DFT results

Calculations on Pb substituting for Cu at the Σ9 (221)[1-10] symmetric tilt grain boundary in fcc Cu (one Pb atom per 0.39 nm² of GB area, tension normal to the GB at 0 K, lateral lattice parameters fixed, 80-site bicrystal, minimum width 5.1 Å, GB spacing 12 Å) with r²SCAN (remark: not checked against measurements; the boundary with Pb gave way in part first, so it may depend much on the loading steps) yield a change in the ideal tensile strength from the clean boundary's of -24.4 %.